First-principles data

formula, system, method, remark, lowest formation energy plus long-range migration barrier (charge +1) [eV]
"interstitial H in loosely packed, low-density amorphous InGaZnO4 (5.53 g/cm³)", "E_F at CBM, ½H2 as reference state, 168-atom structure no. 4", HISS, "a learned potential made the glass; the activation energy is too high, to judge by measurements; corrected for the glass's own relaxation", 0.65